Simulation summary

| formula | symmetry | case | theory | transverse speed of sound in a polycrystal [km/s] | elastic Debye temperature [K] |
|---|---|---|---|---|---|
| trigonal YScAlN3 | P3m1, trigonal | -1% biaxial strain in the (0001) plane | GGA-PBEsol | 5.081 | 753.5 |